Calculated properties

compound; space group; system; functional; share of the mode's kinetic energy (on an N 1.78 Å from the defect's Si); share of the mode's kinetic energy (on the defect's Si); share of the mode's kinetic energy (on an N 1.80 Å from the defect's Si)
wurtzite GaN; P63mc, No. 186; Si_Ga-Be_Ga pair, charge 0, Cs symmetry, local vibrational mode: the 4th highest of 9, in a phonon gap; DFT (r2SCAN); 0.06; 0.05; 0.03